transition state of carbon in-diffusion at the silicon-terminated ZrSi$_2$(021) surface, axes c < a < b, 1.6 C atoms/nm², between its most stable site on the surface and that up to 2.58 Å deep by rev-vdW-DF2 → height of the carbon atom over the uppermost atoms of the pristine surface -0.02 angstrom, closest carbon–silicon contact distance 1.82 angstrom, closest carbon–zirconium contact distance 2.14 angstrom, C Bader charge -1.66 e